Computed values

When a surface Co atom (bonded to 9 Co, and to As of the adsorbate; 0.1 Å above the adsorbate-free surface's top heavy atom) beside intact adsorbed AsH3 on clean Co(0001) (coverage 1.19 per nm²) is calculated with RPBE ΔSCF on r2SCAN+rVV10 geometries (remark: its lab check passed, but had no case like this; at best metastable, as a reacted form is lower; about the mean of a spin-split line), the Co 2p3/2 binding energy shift relative to the substrate peak is -0.04 eV.
We ran a mean-field microkinetic model on rev-vdW-DF2 (worse than guessing on published processes) on thermal (plasma-free) ALD of Rh on Rh(111), RhH(PF3)4 + NH3 chemistry (doses: 10 Pa for 2 s then 100 Pa for 10 s, with 5 s purges) (remark: this model missed its lab check; self-limited growth, with solid Rh2P favoured; the precursor alone deposits more if its residues can form a compound; not yet steady; growth that counts as self-limited may still rise with the dose) and found that its net Rh gain per ALD cycle at a substrate temperature of 200 °C is 0.51 atoms/nm².
We ran one-shot HSE06 on r2SCAN+rVV10 orbitals and geometries on a free-standing (110) slab of tetragonal (P42/nmc) ZrO2 with 6 cation layers (indexed on a 3.6 × 3.6 × 5.2 Å cell, with 1 HCl taken up on each face per 26 Å² cell) (remark: not checked against measurements; the bare film is only metastable; it may have no barrier to the lower form; only metastable) and found that its average adsorption energy E_ads per HCl molecule, referenced to the clean slab (negative if favourable) is -1.608 eV.
When outward diffusion of N at the Al-terminated Al3Ti(110) surface (the most weakly bound atom of an adsorbed layer of 10.0 N atoms/nm² (7 per cell), with the others left on the surface, from its most stable site up to 2.15 Å deep to that on the surface) is calculated with rev-vdW-DF2 (remark: not checked against measurements; the layer reconstructs the surface, and other reconstructions may be lower; a whole plane shifted sideways, so it may depend on the slab's size; metastable, as a structure with a displaced host atom lies lower; the highest saddle may be that of a move along the surface; the saddle leads to a state with a displaced host atom; not the effective barrier, as the route passes a lower minimum that would trap the atom), the saddle-point energy relative to the initial site, ZPE not included is 1.25 eV.
When the step edge parallel to [1-12] between (110) terraces of cubic iridium (Ir) (Fm-3m) (unreconstructed, one layer high, from the vicinal (5 3 -1) surface with terraces 4.4 Å wide) is calculated with LDA on rescaled PBEsol geometries (remark: the same calculation in r2SCAN+rVV10 missed its lab check), the step energy per repeat unit along the edge is 353 meV and the E_step per unit length is 75.4 meV/Å.
We ran r2SCAN+rVV10 on a single adatom of In on a one-layer-thick MoTe2 sheet and found that its d_min(adatom–Te) at the saddle point of the lowest-energy hopping path is 3.10 Å, its adatom height at the transition state of the easiest hop, relative to the clean surface's outermost atom is 2.45 Å, its Bader partial charge at the lowest-barrier hop's transition state is 0.55 e and its absolute Hirshfeld spin moment of the adatom at the saddle point of the easiest hop is 0.05 μ_B.
We ran HSE06 on r2SCAN geometries on an O atom (bonded to 3 Ga at 1.86 to 1.89 Å) in amorphous Ga2O3 (defect-free, quenched sample 5) (remark: such values missed their lab check; a learned potential made the glass) and found that its NQCC C_Q for ¹⁷O is 5.87 MHz.
When the reaction Co(acac)2* → Co(acac)* + acac* on Co/Si-terminated CoSi(100) precovered with 10.2 H per nm² (1.56 nm² cell, acac: acetylacetonate) is calculated with harmonic transition-state theory on r2SCAN+rVV10//rev-vdW-DF2 (remark: the same calculation in rev-vdW-DF2 missed its lab check on clean surfaces' barriers; the energy of spin polarization is rev-vdW-DF2's; DFT didn't follow the whole path; the slab's lower magnetic state isn't used; may be too fast, as any rise to the separated fragments isn't counted; may be off by tenths of an eV, from the treatment of spin; may be bound too weakly, as this method favours another spin), the log10 of the rate constant of the forward reaction in s⁻¹ at 200 °C is -4.7, the log10 of the rate constant of the forward reaction in s⁻¹ at 300 °C is -1.3 and the log10 of the rate constant of the forward reaction in s⁻¹ at 400 °C is 1.0.
We ran HISS + transition-state theory with a kT/h prefactor on a regular O atom near the interface of SiO2 on the polar faces of 4H-SiC (0.9 Å into the amorphous SiO2 from interface 1, the Si face, (0001), of 4H-SiC against SiO2, total charge +1, reaction: H in a bond of the channel → H on the interface's O) (remark: one path at one site in one model; not checked against measurements) and found that its log10(k_rev/s⁻¹) with zero-point energy correction at 125 °C is -0.9 and its log10(k_rev/s⁻¹) with zero-point energy correction at 400 °C is 5.0.
When the band of the rock of CH3 bonded to Si (mixed with the bend of OH bonded to two Al; the highest in wavenumber of 3 such; 3 modes per cell) at the reacting site before the step O-SiMe3* + ZnEt2 → O-ZnEt* + SiMe3Et (earlier: SiMe3(NMe2) binds at O-H and loses NMe2 as HNMe2) on hydroxylated α-Al2O3(0001), with 15.3 bridging OH per nm² (1.4 nm² cell) is calculated with rev-vdW-DF2 (remark: such values missed their lab check in r2SCAN+rVV10), the harmonic freq. (intensity-weighted avg.) is 812 cm^-1.
We ran LAK on r2SCAN geometries on a Zn atom (bonded to 4 O; 3.67 Å from the defect) at an O vacancy holding one H (charge +1; as H on metal; the missing O was bonded to 1 In and 3 Zn; nearest metals Zn at 1.7 Å, Zn at 2.0 Å, Zn at 2.3 Å, In at 2.8 Å and In at 3.1 Å) in amorphous ternary oxide containing indium and zinc in a mole ratio of 1 to 2 (remark: such values missed their lab check; a learned potential made the glass; includes a lasting rearrangement of the glass) and found that its ⁶⁷Zn NMR quadrupolar coupling parameter C_Q is -13.8 MHz.
We ran harmonic transition-state theory on optB88-vdW//rev-vdW-DF2 on the reaction MoCp2* → Mo(Cp)* + (Cp)* on Si-terminated hexagonal MoSi2(10-11) (remark: the same calculation in rev-vdW-DF2 missed its lab check on barriers; the surface itself rearranges) and found that its log10 of the rate constant of the forward reaction in s⁻¹ at 200 °C is 2.5, its log10 of the rate constant of the forward reaction in s⁻¹ at 300 °C is 4.5 and its log10 of the rate constant of the forward reaction in s⁻¹ at 400 °C is 6.0.
When an O atom (bonded to 3 In and 1 Zn; to 2 In and 1 Zn without the defect; 2.93 Å from the defect) at interstitial H (charge -1; as a hydroxyl; nearest metals Zn at 2.4 Å, In at 2.6 Å, In at 2.9 Å, In at 3.0 Å and In at 3.0 Å) in amorphous ternary oxide containing indium and zinc in a mole ratio of 5 to 1 is calculated with HSE06 on r2SCAN geometries (remark: such values missed their lab check; a learned potential made the glass; the structure isn't a minimum in HSE06; it may ionize in a larger cell; metals trap two of the electrons, and in HSE06 such forms are almost never as stable as charge +1; includes a lasting rearrangement of the glass), the NQCC C_Q for ¹⁷O is 2.09 MHz.
We ran DFT-HSE06 on the complex formed by a Zn substitutional on Ga and the Ga vacancy (Zn_Ga–V_Ga) in zinc-blende gallium monoarsenide (F-43m) (net spin 2 μB at charge 0 and 1 μB at charge -1) (remark: the same atoms are lower as another defect; it has rearranged away from the named sites) and found that its (0/-) thermodynamic transition level above the valence band edge is 0.48 eV and its (0/-) thermodynamic transition level below the conduction band edge is 0.87 eV.
When a Ga atom (bonded to 4 O; 3.64 Å from the defect) at an O vacancy with one H 2.8 Å away (charge -1; as H on metal; the missing O was bonded to 2 Ga and 1 Zn; the metals nearest to the vacant site are Ga at 1.5 Å, Ga at 1.5 Å, Zn at 2.6 Å, Ga at 3.5 Å and Zn at 3.5 Å) in amorphous ternary oxide containing gallium and zinc in a mole ratio of 2 to 1 is calculated with DFT-r2SCAN (remark: not checked against measurements; a learned potential made the glass; metals trap two of the electrons; without the cell's charged background, about 0.2 eV higher per unit of positive charge; with the core hole its sign may differ), the Ga 1s XPS binding energy shift (initial-state approximation) referenced to the mean of all Ga sites in the defect-free film is -0.02 eV and the defect-induced initial-state shift in the Ga 1s binding energy of the same atom is -0.17 eV.
We ran HSE06-D3(BJ)//r2SCAN+rVV10 with a ωB97M-V cluster correction on the reaction N-H* + AlBr3 → N-AlBr2* + HBr (first ligand exchange) on β-Si3N4(0001) surface with 6.0 NH2/nm² and 6.0 NH/nm² (1.50 nm² cell) (remark: r2SCAN+rVV10 missed its lab check on barriers; a higher saddle may lie on the way; the saddle may be that of another motion) and found that its activation energy from the adsorbed state is 1.41 eV, its ΔE‡ relative to separated reactants is -1.09 eV, its reverse barrier, transition-state energy minus that of an intermediate is 0.36 eV and its largest energy rise from any state to any later state along the reaction coordinate, including product desorption is 1.74 eV.